Calculated properties

We ran PET-OMat-S (machine-learned potential) on FeCo2NiB2 (iron cobalt nickel boride) (space group #8) (-2% (010) biaxial strain) and found that its volume is 8.6 Å³ per atom.
We ran PBE on vacancy-ordered double perovskite Cs2PdI6 (remark: without LO-TO splitting) and found that its top optical phonon is 193 cm⁻¹.
When the Au-Cu-Ti compound AuCu2Ti (space group #216) is calculated with r2SCAN+rVV10 (remark: doubtful: it includes the strain energy of another functional's geometry), the energy of formation is -0.16 eV per atom.
When AuIn2Sn2 (space group Aea2) (+4.5% biaxial strain in the (001) plane, other dimensions held) is calculated with PBEsol, the mean distance to the nearest neighbour is 2.897 Å, the shortest distance from In to its first shell of neighbours is 2.904 Å and the longest distance from In to its first shell of neighbours is 3.581 Å.
When C1 In2 O1 (space group #166) is calculated with TPSS (remark: doubtful: it includes the strain energy of another functional's geometry), the energy of formation is -0.01 eV per atom.
When Rb2VPAs (space group Immm) (at 1.5 GPa) is calculated with PBEsol, the net moment is 0.41 μB per atom.
We ran PBE on KLiHfN2 (space group P-4m2) and found that its lattice constant a is 3.761 Å, its lattice constant c is 6.194 Å, its density is 4.786 g/cm³ and its mean distance to the nearest neighbour is 2.246 Å.
We ran PBE on Mg4ZnO5 (magnesium zinc oxide) (space group #166) (-3% (10-10) biaxial strain) and found that its hole mass (harmonic mean over directions) is 1.311 m_e, its energy relative to the unstrained cell is 19.90 meV/atom and its mean in-plane stress, positive in tension is -11.53 GPa.
We ran PBEsol on B2 Ge1 Lu1 Ni2 (space group #139) and found that its density of states within about 0.2 eV of the Fermi level is 0.355 states/eV per atom, its Drude plasma energy (mean over directions) is 4.811 eV, its Drude plasma energy (in the basal plane) is 4.702 eV, its Drude plasma energy (along c) is 5.021 eV, its resistivity times mean free path, ρλ (mean over directions) is 12.57 10⁻¹⁶ Ω m² and its resistivity times mean free path, ρλ (in the basal plane) is 13.50 10⁻¹⁶ Ω m².
When Ga1 Ge2 Sb1 Te5 (space group #156) is calculated with rVV10, the density of states within about 0.2 eV of the Fermi level is 0.348 states/eV per atom.
We ran r2SCAN+rVV10 on VCl2 (vanadium(II) chloride) (space group #12) and found that its net moment is 0.00 μB per atom.
When Cs2MnSe2 (cesium manganese selenide) (space group #72) is calculated with TASK, the net moment is 1.00 μB per atom.
We ran revPBE on Na2ZnGe (sodium zinc germanide) (space group #63) (+2.4% shear, axes [010] and [100]) and found that its energy relative to the unstrained cell is 0.444 meV/atom and its shear stress is 0.260 GPa.
When Eu2AlTaO6 (europium aluminum tantalum oxide) (space group #225) is calculated with PBE+U, the volume is 12.1 Å³ per atom.
We ran PBE+U on CoBi2O6 (space group P1) and found that its calculated gap between filled and empty bands at the mesh's k-points, which can be wider than the band gap (0 if under 0.1 eV) is 0.00 eV.
We ran PBEsol on VTa2NbS8 (vanadium tantalum niobium sulfide) (space group #47) (-3% equibiaxial strain in (001), other strain components zero) (remark: doubtful) and found that its energy relative to the unstrained cell is 35.49 meV/atom.
When NbPC (space group R-3m) (on the lattice of CrPC) is calculated with rev-vdW-DF2, the density of states within about 0.2 eV of the Fermi level is 0.429 states/eV per atom.
When In3GaSe4 (indium gallium selenide) (space group #8) ([010] axis strained uniaxially by +3.6%) is calculated with PET-OMat-S+D3(BJ) (machine-learned potential) (remark: without LO-TO splitting), the top optical phonon is 246 cm⁻¹.
We ran PBEsol on Al5 As4 P1 (space group #160) (+1% (0001) biaxial strain) and found that its volume is 22.7 Å³ per atom.
We ran PBE+D3 on Hg1 Mg1 Se1 Te1 (space group #160) and found that its density of states within about 0.2 eV of the Fermi level is 0.343 states/eV per atom and its mean Fermi velocity is 4.382 10⁵ m/s.
When ZrGeSiO6 (space group P2) (on the lattice of TiGeSiO6) is calculated with mBJ (remark: doubtful), the mean electron mass is 4.48 electron masses.
When the Ta-Nb-Ru-Ir compound TaNbRu5Ir (space group #25) is calculated with PET-OMat-S (machine-learned potential), the bulk modulus is 262 GPa.
We ran r²SCAN on Zr10AlGaSb6 (space group P-31m) and found that its energy of formation is -0.84 eV per atom.
When hexagonal diamond Si (space group P63/mmc) (-1% uniaxial strain along [1-100]) is calculated with SCC-DFTB (tight binding), the calculated smallest direct gap is 1.244 eV. In the lab, unstrained Si (phase not stated) shows a smallest direct gap of 3.4 eV (4.2 K, at Γ point).
We ran PBE on CoNiGe2 (cobalt nickel germanide) (space group #26) (+0.75% (100) biaxial strain) and found that its density of states within about 0.2 eV of the Fermi level is 0.395 states/eV per atom, its energy relative to the unstrained cell is 0.638 meV/atom and its mean in-plane stress, positive in tension is 0.790 GPa.
We ran HSE06@PBE on Sr2HfPbO6 (space group I4/m) and found that its calculated band gap is 4.31 eV.
When La1 N1 O2 Ti1 (space group #51) (pressure: 10 GPa) is calculated with r²SCAN, the volume is 11.8 Å³ per atom.
We ran optB88-vdW on BaSr2Ru3O9 (barium strontium ruthenium oxide) (space group #123) (remark: doubtful: it includes the strain energy of another functional's geometry) and found that its energy of formation is -2.13 eV per atom.
We ran HSE03 on C1 Co4 Mn4 N1 (space group #123) (pressure: 1.5 GPa) and found that its calculated band gap is 0.00 eV.
When the Mn-Fe-Pt compound Mn2FePt3 (space group #65) (with the lattice vectors of Mn2FeNi3) is calculated with LDA (remark: doubtful), the density of states within about 0.2 eV of the Fermi level is 1.081 states/eV per atom.
We ran WC on double perovskite LiSr2ReO6 (space group #225) and found that its calculated band gap is 1.81 eV.
We ran PBE+D4 on Al2Se3 (space group R3) (+2.25% biaxial strain in the (0001) plane) and found that its mean electron mass is 0.18 electron masses.